r²SCAN predicts that PdP2 (space group C2/c) has a formation energy of -0.5 eV per atom.
r²SCAN gives CaAg2Ga4 (space group I4/mmm) a formation energy of -0.1 eV per atom.
r²SCAN gives WTa3C4 (space group Amm2) a formation energy of -0.1 eV per atom.
PBEsol predicts that Au2Se3Si (space group Cc) has a formation energy of -0.1 eV per atom.
HSE06 gives CuI6Mg2 (space group C2/m) (remark: doubtful: it includes the strain energy of another functional's geometry) a formation energy of -0.9 eV per atom.
TM gives As4Co2La2NiPt (space group C222) (remark: doubtful: it includes the strain energy of another functional's geometry) a formation energy of -0.8 eV per atom.
SevenNet-0 (machine-learned potential) predicts that Bi4O4Se3 (space group Amm2) has a formation energy of -0.9 eV per atom.
r²SCAN gives BaGa2LaO6 (space group Fm-3m) a formation energy of -2.5 eV per atom.
PBEsol predicts that As3GaIn3N (space group Cm) has a formation energy of 0.0 eV per atom.
MACE-MPA-0 (machine-learned potential) gives Na2MgZrSe4 (space group P2/m) a formation energy of -1.3 eV per atom.
r2SCAN+D3(BJ) predicts that HfNb2S8Sn (space group P2/m) has a formation energy of -1.2 eV per atom.
PBEsol gives Cu4PdSr (space group P-6m2) a formation energy of -0.2 eV per atom.
PET-MAD-S 1.6+D3(BJ) (machine-learned potential) predicts that Ba4SSe3 (space group Pmmm) has a formation energy of -2.5 eV per atom.
r²SCAN gives GaMgSrZn2 (space group I4mm) a formation energy of -0.2 eV per atom.
HSE06 gives AlAuNiZr (space group P-6m2) (remark: doubtful: it includes the strain energy of another functional's geometry) a formation energy of -0.6 eV per atom.
PET-OMat-S (machine-learned potential) gives NW3 (space group P6_322) a formation energy of -0.1 eV per atom.